{"compound": "aminated m-HfO₂(001) with 3.8 bridging NH₂/nm² and 3.8 bridging OH/nm²", "system": "reaction MoO2Cl2 → MoO2Cl(H)* + Cl* (addition of the surface's O-H to its oxo ligand, with what it took from the surface in brackets, in which further bonds part too), 1.06 nm² surface unit cell, gas-phase pressure of 10 Pa", "method": "transition-state theory on ωB97M-V//r2SCAN+rVV10", "remark": "r2SCAN+rVV10 missed its lab check on sticking probabilities; a lower path may exist; the saddle may be that of another motion; the slab has a lower form; with estimated vibrations", "log10 of the rate constant of the reaction from the adsorbed state in s⁻¹ (250 °C)": 0.3}